{"formula": "gaseous Hf(NCO)", "case": "name: (isocyanato)hafnium", "xc": "ωB97X-D3(BJ)", "stockholder (Hirshfeld) charge on Hf [e]": 0.28, "Hirshfeld charge on the isocyanato ligand [e]": -0.28, "Hirshfeld spin population ρ_spin(Hf)": 0.99, "Hirshfeld spin population on the isocyanato ligand": 0.01}
{"formula": "gaseous HfF3(NH3)⁺", "case": "singlet, cation of: amminetrifluorohafnium", "xc": "ωB97X-D3(BJ)", "stockholder (Hirshfeld) charge on Hf [e]": 1.20, "charge on each fluorine atom by Hirshfeld partitioning [e]": -0.22, "Hirshfeld charge on the NH3 ligand [e]": 0.46}
{"formula": "gaseous HfF4(CO)⁻", "case": "doublet, anion of: carbonyltetrafluorohafnium", "xc": "ωB97X-D3(BJ)", "stockholder (Hirshfeld) charge on Hf [e]": 0.67, "least positive Hirshfeld partial charge among the fluorine atoms [e]": -0.34, "highest Hirshfeld charge on any F atom [e]": -0.33, "net Hirshfeld charge on coordinated CO [e]": -0.33, "Hirshfeld spin population ρ_spin(Hf)": 0.25, "Hirshfeld spin density on each fluorine atom": 0.01}
{"formula": "gaseous HfCl3(NH2)⁺", "case": "doublet, cation of: amidotrichlorohafnium", "xc": "ωB97X-D3(BJ)", "stockholder (Hirshfeld) charge on Hf [e]": 0.82, "charge on each chlorine atom by Hirshfeld partitioning [e]": -0.07, "Hirshfeld group charge q(NH2) of the amido ligand [e]": 0.41, "Hirshfeld spin population ρ_spin(Hf)": 0.03, "Hirshfeld spin density on each chlorine atom": 0.03, "sum of Hirshfeld atomic spin populations over the amido ligand": 0.93}